Calculated properties

Formula, Symmetry, Functional, Reaction energy ΔE_rxn for decomposition releasing Se(s) [eV per Se atom], First-stage gravimetric selenium release capacity [%]
TlCuThSe3, Cmcm, r2SCAN, 1.05, 5.4